B3LYP-D4/C-PCM with no outer waters run on aqueous [Pt(SO4)(H2O)3], square planar, singlet, ligand bound by 1 sulfuryl O; ligand, in any protonation state: sulfate finished: bond length from Pt to the ligand's sulfuryl O = 2.007 Å, shortest Pt–O(aqua) bond length = 2.039 Å, length of the longest platinum–water bond = 2.072 Å